First-principles data

We ran r2SCAN on r2SCAN+rVV10 geometries on an O atom (in C9H24HfN3O3; bonded to O and C; accepting 2 H bonds from O) of the adsorbed product of the step O-Hf(NEtMe)3* + O3 → O-Hf(NEtMe)2(NMeCHMe-OOOH)* (earlier: Hf(NEtMe)4 binds at O-H and loses NEtMe as HNEtMe) on α-cristobalite SiO2 (101) with silanol number α_OH = 4.9 nm⁻² (single silanols) (coverage 0.61 × 10¹⁴ cm⁻²) (remark: the product may have lower forms) and found that its Bader charge on O in the ground state is -0.59 e.